{"formula": "In2MoO6", "sg": "P-31m", "xc": "PBEsol", "single-crystal elastic constant C33 [GPa]": 266.3, "single-crystal elastic constant C44 [GPa]": 113.6, "Poisson's ratio (Voigt–Reuss–Hill average)": 0.295, "longitudinal acoustic velocity (polycrystalline average) [km s⁻¹]": 6.976, "isotropic aggregate V_S [km s⁻¹]": 3.761, "Θ_D (elastic) [K]": 548.6}